Calculated properties

cubic scandium trialuminide (Al₃Sc) (space group Pm3̄m), Cᵢ, minimum-energy position, 4 Al and 2 Sc around C, diamond as the C reservoir by PBEsol on rescaled r2SCAN geometries (remark: not checked against measurements) → solution energy (without zero-point energy) 1.06 eV
reaction NH₃* + I* → NH₂* + HI* on the N/Ti-terminated TiN(100) surface by rev-vdW-DF2 (remark: this method missed its lab check; a lower minimum lies just before the saddle) → activation barrier from the separately adsorbed reactants 2.01 eV
the reactant complex of the gas-phase ligand exchange Si(CH3)3(N(CH3)2) + AlCl3 → SiCl(CH3)2(N(CH3)2) + Al(CH3)Cl2, singlet by ωB97X-D3(BJ) → Al-C distance (bond that the reaction forms) 3.50 Å, Al-C Mayer bond order (bond that the reaction forms) 0.00
gas-phase dissociative electron attachment e⁻ + PH2(NHMe) → PH2⁻ + NHMe by B2GP-PLYP-D3(BJ)//ωB97X-D3(BJ) (remark: not checked against measurements) → thermochemical threshold energy at 0 K 1.89 eV
gas-phase dissociation SnMe2I → SnMe2 + I by PBE0-D3(BJ)//ωB97X-D3(BJ) (remark: not checked against measurements) → bond dissociation energy at 0 K 1.97 eV
gas-phase reaction BCl2(NEtMe) → BCl2(NHMe) + C2H4 by ωB97M-V//PBE0-D3(BJ) (remark: not checked against measurements) → reaction enthalpy at 298 K 78.8 kJ/mol, Gibbs energy of reaction at 298 K and 1 bar 30 kJ/mol, Gibbs energy of reaction at 500 K and 1 bar -4 kJ/mol, Gibbs energy of reaction at 700 K and 1 bar -38 kJ/mol
gas-phase ion-pair formation e⁻ + TiCl3(NMe2) → TiCl3⁻ + NMe2⁺ + e⁻ by ωB97M-V//ωB97X-D3(BJ) (remark: not checked against measurements; a ground state's spin is unsure; the ion is taken intact, though it has a lower isomer) → thermochemical threshold energy at 0 K 9.53 eV
H-terminated Si(100)-(2×1) (initially one H per dimer atom) with 5.1 H atoms per nm² replaced by F, recoil ejection of SiF from the surface, one run with SiF recoiling as a unit at an initial 8.61 eV along the outward normal, bound to the surface by 3 Si–Si bonds, its Si starting 1.52 Å below the uppermost atom, 1.18 nm² supercell at 0 K by r2SCAN molecular dynamics → gain in potential energy (at 8.8 fs) 0.94 eV, gain in potential energy (at 19.3 fs) 2.93 eV, gain in potential energy (at 29.8 fs) 4.51 eV, gain in potential energy (at 44.8 fs) 5.27 eV, gain in potential energy (at 61.3 fs) 5.50 eV, gain in potential energy (at 79.3 fs) 6.01 eV
O vacancy close to the o-Hf₀.₅Zr₀.₅O₂(100)/a-SiO₂ heterointerface, 0.4 Å into the orthorhombic Hf0.5Zr0.5O2 from interface 2, at a site bonded to 1 Hf + 1 Zr, Fermi level at the VBM of orthorhombic Hf0.5Zr0.5O2, against O2 molecules by HISS (remark: one site in one model; not checked against measurements) → formation energy (charge +2) -3.82 eV, formation energy (charge +1) 1.46 eV, formation energy (charge 0) 6.67 eV
aqueous oxidation of the Si-Si bond of SiH-Si under the dimer of a nine-atom cage cut from Si(100) and capped with H (a cluster model of silicon) by HO2⁻, stepwise oxidation mechanism, 3 additional explicit waters, etchant concentration 1 mol/L by ωB97M-V/SMD//B3LYP-D4 (remark: this method missed its lab check) → Gibbs energy of the reactant complex relative to the separated reactants (25 °C) 15.5 kJ/mol, Gibbs energy of the intermediate relative to the separated reactants (with the bond whole, 25 °C) 7.9 kJ/mol, Gibbs energy of the second transition state relative to the separated reactants (Si-O forms, Si-Si breaks and O-O breaks, 25 °C) 45.5 kJ/mol, Gibbs energy of the product complex relative to the separated reactants (25 °C) -481.5 kJ/mol
InGaZnO₄:Ca (R3m, 25% substitution on the Zn site, [Ca] = 3.1×10²¹ cm⁻³), crystal with separate Ga and Zn layers, neutral dopants in a periodic supercell, undoped r2SCAN lattice parameters, without SOC by TASK on r2SCAN geometries (remark: not checked against measurements) → dopant scattering potential for electrons (rms matrix element times cell volume, between states 1.12 Å⁻¹ apart and 2.69 eV from the band edge) 33 eV Å³
elementary step SiCl₂F* + * → SiClF* + Cl* on TaSi₂(101̄2) with Si termination by rev-vdW-DF2 (remark: this method missed its lab check) → activation barrier from the adsorbed reactant 0.17 eV
amorphous Al₂O₃ with 7.2 OH/nm², reaction Ru(dmbd)(CO)3 → Ru(dmbd)(CO)2* + CO (Ru(dmbd)(CO)3 = tricarbonyl(2,3-dimethylbutadiene)ruthenium), 1.11 nm² periodic slab model by HSE06-D3(BJ)//r2SCAN+rVV10 (remark: not checked against measurements; one patch of a glass that a learned potential made; the slab has a lower form) → reaction energy (from the separated reactants to the adsorbed products) 0.04 eV, reaction energy (from the separated reactants to the separated products) 0.23 eV, desorption energy of the gaseous product 0.19 eV
dipolar dissociation (DD) channel e⁻ + ZnClI → Cl⁻ + [ZnI]⁺ + e⁻ (gas phase) by CCSD(T)//ωB97X-D3(BJ) (remark: not checked against measurements) → thermochemical threshold energy at 0 K 9.11 eV
electron-impact ion-pair formation from gas-phase Al(NH₂)₃ yielding Al(NH₂)₂⁺ and NH₂⁻ by B2GP-PLYP-D3(BJ)//ωB97X-D3(BJ) (remark: not checked against measurements) → thermochemical threshold energy at 0 K 10.51 eV
gaseous AlH2(OH), name: dihydrido(hydroxo)aluminium by ωB97M-V//ωB97X-D3(BJ) (remark: not checked against measurements; the ion is at best metastable) → adiabatic electron affinity -0.06 eV, anion vertical detachment energy 0.68 eV
Gd–Sc co-doped polar o-phase Hf₀.₅Zr₀.₅O₂ (Pca2_1) with Gd on 6.25% and Sc on 6.25% of cation sites, compensated by vacancies on 3.12% of O sites, unstressed, a single quasi-random Hf₁₄Zr₁₄Gd₂Sc₂O₆₂ supercell, uniform P reversal in which polar and spacer layers trade places by DFT (PBEsol) (remark: the same calculation in r2SCAN+rVV10 missed its lab check; the polar phase is strongly distorted; real films switch at far lower fields) → intrinsic coercive field from the path's steepest slope (forward) 5.6 MV/cm, intrinsic coercive field from the path's steepest slope (backward) 1.0 MV/cm
Sb in place of one Ti atom 4.7 Å below the Si-terminated C54-TiSi2(111) surface, axes a < b < c by rev-vdW-DF2 (remark: the clean surface is partly reconstructed) → height of Sb above the clean surface's top atoms -4.83 Å, displacement of Sb from the lattice site 0.16 Å, distance from Sb to the nearest Si 2.62 Å, distance from Sb to the nearest Ti 3.04 Å, Bader charge of Sb -0.01 e, largest displacement of a host atom 0.35 Å
glassy InGaZnO₄, O atom (bonded to 1 In, 1 Ga and 1 Zn; 3.70 Å from the defect) at an O vacancy holding one H (charge +1; as H on metal; the missing O was bonded to 2 In and 1 Zn; nearest metals In at 2.1 Å, In at 2.1 Å, Zn at 2.3 Å, Ga at 2.9 Å and Zn at 3.1 Å) by LAK on r2SCAN geometries (remark: such values missed their lab check; a learned potential made the glass; the structure isn't a minimum in HSE06) → quadrupole coupling C_Q of ¹⁷O 3.98 MHz
Ga–Sc co-doped polar o-phase ZrO₂ (Pca2_1) with Ga on 6.25% and Sc on 6.25% of cation sites, compensated by vacancies on 3.12% of O sites, stress-free, one Zr₂₈Ga₂Sc₂O₆₂ SQS, monodomain, 1 = long axis, 3 = polarization direction with fluorite as the nonpolar reference by DFT (PBEsol) (remark: not checked against measurements; the polar phase is strongly distorted) → elastic constant C11 304 GPa, elastic constant C22 340 GPa, elastic constant C33 347 GPa, elastic constant C23 118 GPa, elastic constant C13 100 GPa, elastic constant C12 122 GPa
Ti-doped t-Hf₀.₅Zr₀.₅O₂ (P42/nmc, 12.5% Ti on cation sites), εxx = εyy = +2% referred to the polar phase's (001) plane, this phase's own lowest-energy orientation, one SQS realization, Hf₁₄Zr₁₄Ti₄O₆₄ by r2SCAN meta-GGA (remark: the same calculation in r2SCAN+rVV10 missed its lab check; the tetragonal cell is distorted, and is tetragonal only on average) → mean static permittivity (at fixed strain) 32.2, static permittivity normal to the film (at fixed strain, with its fourfold axis in the film's plane) 35.7, lowest principal static permittivity (at fixed strain) 18.6, middle principal static permittivity (at fixed strain) 32.8, highest principal static permittivity (at fixed strain) 45.1
a-HfO₂ with an areal fluorine density of 6.7×10¹⁴ cm⁻², reaction Hf* + 4 F* + CO(g) → Hf vacancy + HfF4(CO)(g) at a top Hf atom (originally bonded to 5 F and 1 O), in-plane supercell area: 1.19 nm2 by r2SCAN+rVV10 (remark: not checked against measurements; one patch of a glass that a learned potential made; the surface is metastable, as it has a lower form) → overall reaction energy per atom removed 3.95 eV
a shorted capacitor of polar (Pca21) Hf0.5Zr0.5O2 (001) between TaN(110) electrodes, 8 cation planes thick, ordered alloy, rock-salt TaN strained to fit the film, abrupt single-domain model, polarization counted from cubic fluorite, at the interface that the polarization points away from by r2SCAN+rVV10 (remark: not checked against measurements; the film reconstructed here) → areal density of contacts from the film's Hf to the electrode's Ta 11.4 per nm², shortest length of contacts from the film's Hf to the electrode's Ta 2.94 Å, mean length of contacts from the film's Hf to the electrode's Ta 3.56 Å
orthorhombic nickel monosilicide (NiSi) (space group Pnma), isostructural with MnP, b axis shortest and c longest, compressed in the [001] direction and otherwise free to deform by RPBE (remark: the structure may change to another form before the highest stress; not well converged with the k-mesh, so an early peak may not be real) → true compressive stress (at 22% compressive strain) 16.5 GPa, true compressive stress (at 22.5% compressive strain) 16.7 GPa, true compressive stress (at 23% compressive strain) 17.7 GPa, true compressive stress (at 24% compressive strain) 21.0 GPa, true compressive stress (at 26% compressive strain) 26.6 GPa
C–H scission step C5H5(a) → cyclo[CCHCHCHCH](a) + H(a) on the HfN(100) slab with Hf/N termination by rev-vdW-DF2 (remark: not checked against measurements; the program warned about an electronic state) → reaction energy (each species adsorbed separately) 0.37 eV
Ga-Zn-O in the amorphous phase (Ga:Zn at. ratio 1:1), Ga atom (bonded to 4 O; 3.53 Å from the defect) at interstitial H (charge -1; as a hydroxyl; nearest metals Ga at 2.3 Å, Zn at 2.5 Å, Zn at 2.8 Å, Zn at 2.9 Å and Zn at 3.0 Å) by r2SCAN meta-GGA (remark: not checked against measurements; a learned potential made the glass; metals trap two of the electrons, and in HSE06 such forms are almost never as stable as charge +1; includes a lasting rearrangement of the glass; without the cell's charged background, about 0.2 eV higher per unit of positive charge; with the core hole its sign may differ) → initial-state Ga 1s binding-energy shift (relative to its element's mean in the defect-free film) 0.07 eV, initial-state Ga 1s binding-energy shift (relative to the same atom without the defect) 0.16 eV
gas-phase reaction Ni(PMe3)4 → Ni(PMe3)3 + PMe3 by ωB97M-V//PBE0-D3(BJ) (remark: this method missed its lab check) → bond dissociation enthalpy at 298 K 137.7 kJ/mol, Gibbs energy of reaction at 298 K and 1 bar 69 kJ/mol, Gibbs energy of reaction at 500 K and 1 bar 21 kJ/mol, Gibbs energy of reaction at 700 K and 1 bar -25 kJ/mol
La-substituted wurtzite AlN (8.33% of all cation sites) with substitution limited to every second c-plane cation layer, fully relaxed Al₄₄La₄N₄₈ supercell by r2SCAN meta-GGA (remark: the same calculation in r2SCAN+rVV10 missed its lab check) → optical permittivity perpendicular to c 4.67, optical permittivity along c 4.75
Ce-substituted SnO₂ (P42/mnm, 2.08% of the Sn sublattice, dopant concentration 5.7×10²⁰ cm⁻³), neutral dopants in a periodic supercell, undoped r2SCAN lattice parameters by r2SCAN meta-GGA (remark: not checked against measurements) → mean linear lattice strain if the cell were freed 0.205 %, lattice strain along c if the cell were freed 0.260 %, lattice strain perpendicular to c if the cell were freed 0.177 %, linear lattice strain per dopant density 3.56 Å³, computed change in the band gap from the dopants' lattice strain alone -0.073 eV
cubic cobalt monosilicide (CoSi) (space group P2₁3), freestanding 0.66 nm thick membrane with (100) surface orientation, made, film of 12 atomic layers, two mixed Co/Si surfaces cut 0.87 Å above the underlying Co/Si layer, top surface covered with an ordered nitrogen adlayer of 5.2 atoms nm⁻² by RPBE on rescaled r2SCAN geometries (remark: functionals differ widely on its moments) → largest atomic magnetic moment 0.53 μB, lowest atomic magnetic moment (negative if opposed to the largest) -0.02 μB, net sum of the atomic magnetic moments (per 13-atom cell) 1.38 μB
C-type yttrium(III) oxide, Alᵢ, in the energetically most favorable arrangement on its migration route by HSE06 hybrid DFT (remark: not checked against measurements) → relaxation volume (charge +3, Fermi level at the valence band top) 16.7 Å³, relaxation volume (charge +3, Fermi level at the conduction band bottom) 30.6 Å³
Si(001)-2×1 with H termination outside the reaction site and one Ga substituted for the first atom's dimer partner, reaction Cl* + H* → HCl(g) (recombinative desorption) at neighbouring atoms of two dimers in one row (Si-Cl and Si-H), Ga not H-terminated, 2.36 nm² slab cell by r2SCAN+rVV10 (remark: this method missed its lab check on barriers; a lower path may exist) → activation barrier 2.96 eV, reverse barrier (from the adsorbed products) 0.12 eV, overall barrier (largest rise from any state to a later one, desorption included) 3.09 eV